According to harmonic transition-state theory on RPBE//rev-vdW-DF2, the reaction Rh(acac)(cod)* → Rh(cod)* + acac* on Rh(111) precovered with 5.1 O per nm² (1.57 nm² cell, acac: acetylacetonate, cod: 1,5-cyclooctadiene) (remark: DFT didn't follow the whole path; may be too fast, as any rise to the separated fragments isn't counted; the reactant is unbound in this method, so this means little) has a log10(k1/s⁻¹), forward step, T = 200 °C of 13.0, a log10(k1/s⁻¹), forward step, T = 300 °C of 13.1 and a log10(k1/s⁻¹), forward step, T = 400 °C of 13.1. According to harmonic transition-state theory on optB88-vdW//rev-vdW-DF2, the reaction cyclo[C(CF₃)CHC(CF₃)OSiO]* → SiOC(CF₃)(CHC(CF₃)(O))* on Ir(111) (remark: the same calculation in rev-vdW-DF2 missed its lab check on barriers) has a log10(k1/s⁻¹), forward step, T = 200 °C of 6.1, a log10(k1/s⁻¹), forward step, T = 300 °C of 7.2, a log10(k1/s⁻¹), forward step, T = 400 °C of 8.0 and a log10(k_−1/s⁻¹), reverse step, T = 300 °C of 10.2. According to harmonic transition-state theory on optB88-vdW//rev-vdW-DF2, the cleavage of CH₃CH₂OH* into CH₃CH₂O* and H* on the (0001) face of ruthenium predosed with 1.9 chd per square nanometre (1.59 nm² cell, chd: 1,3-cyclohexadiene) (remark: the same calculation in rev-vdW-DF2 missed its lab check on clean surfaces' barriers) has a log10(k1/s⁻¹), forward step, T = 200 °C of 8.5, a log10(k1/s⁻¹), forward step, T = 300 °C of 9.2, a log10(k1/s⁻¹), forward step, T = 400 °C of 9.8 and a log10 of the backward rate constant in site⁻¹ s⁻¹ at 300 °C and unit coverages of 3.7. At the harmonic transition-state theory on optB88-vdW//rev-vdW-DF2 level, the reaction Mo(CH2CHCH2)Cp(CO)2* → Mo(cyclo[CCHCHCHCH])(CH2CHCH2)(CO)2* + H* on Mo(110) precovered with 11.4 O per nm² (1.75 nm² cell) (remark: the same calculation in rev-vdW-DF2 missed its lab check on clean surfaces' barriers; the layer rearranges into a higher form than its reference, and a lower one may exist; the layer has a lower arrangement that the search missed; may be too fast, as any rise to the separated fragments isn't counted) shows a log10(k1/s⁻¹), forward step, T = 200 °C of -5.6, a log10(k1/s⁻¹), forward step, T = 300 °C of -2.4 and a log10(k1/s⁻¹), forward step, T = 400 °C of -0.1.